DFT results

calcium metaborate-I by r²SCANh → heat of formation -2.93 eV/atom [measured: formation enthalpy -2027.1 kJ/mol (298 K)]
Sc3BiTe2 [Immm, no. 71] by r²SCAN+rVV10 → heat of formation -1.16 eV/atom
ScAgSe2 [P212121, no. 19] by HSE06 hybrid DFT → heat of formation -1.27 eV/atom
Cr4CaC4 [I4/m, no. 87] by r2SCAN meta-GGA → heat of formation -0.07 eV/atom
Co13Y3B2 [P6/mmm, no. 191] by r2SCAN meta-GGA → heat of formation -0.16 eV/atom
Ga2BaH2 [P-3m1, no. 164] by r2SCAN meta-GGA → heat of formation -0.56 eV/atom
HoNiCu4 [Cmmm] by r2SCAN meta-GGA → heat of formation -0.23 eV/atom
epsilon-trinickel nitride by r2SCAN meta-GGA → heat of formation 0.03 eV/atom
Zr4N3 [C2/m, no. 12] by r2SCAN meta-GGA → heat of formation -1.71 eV/atom
wurtzite cadmium(II) sulfide by HSE06 hybrid DFT → heat of formation -0.78 eV/atom [measured: formation enthalpy -144.3 kJ/mol (wurtzite, 298 K)]
Pd3Te4 [P-3m1, no. 164] by r²SCAN+rVV10 → heat of formation -0.35 eV/atom
MnCu [P4/mmm] by r2SCAN meta-GGA → heat of formation -0.03 eV/atom
Zr2Tc [Cmcm] by r2SCAN meta-GGA → heat of formation -0.31 eV/atom
SBTi [Cmc21, no. 36] by r²SCAN+rVV10 → heat of formation -2.60 eV/atom
dilithium metasilicate [Cmc21, no. 36] by HSE06 hybrid DFT → heat of formation -2.63 eV/atom [measured: formation enthalpy -1648.1 kJ/mol, or -2.8469 eV/atom (298 K)]
Ba3CeTe7 [Imm2] by r²SCAN+rVV10 → heat of formation -1.53 eV/atom